Computed values

Calculations on interstitial O in NbGe2 (P6222) with r2SCAN meta-GGA yield a change of the cell's net moment with one O atom added of 0.00 μB.
With r2SCAN meta-GGA, we obtain for interstitial O in NbGa2 (Pnma) a change of the cell's net moment with one O atom added of 0.00 μB.
Calculations on interstitial O (Oᵢ) in Nb₃Sb (Pm-3n, #223) with r2SCAN meta-GGA yield a change of the cell's net moment with one O atom added of 0.00 μB.
With r2SCAN meta-GGA, we obtain for interstitial O (Oᵢ) in GaCa₃ (Pnma, #62) a change of the cell's net moment with one O atom added of -1.83 μB.
With r2SCAN meta-GGA, we obtain for interstitial O in Nb6SbTe (Pm-3) a change of the cell's net moment with one O atom added of 0.00 μB.
With r2SCAN meta-GGA, we obtain for interstitial O (Oᵢ) in A15 BiNb₃ a change of the cell's net moment with one O atom added of 0.00 μB.
With SCAN, we obtain for interstitial O (Oᵢ) in Cd₂Cs₂O₃ (P2₁/c, #14) a change of the cell's net moment with one O atom added of 0.00 μB.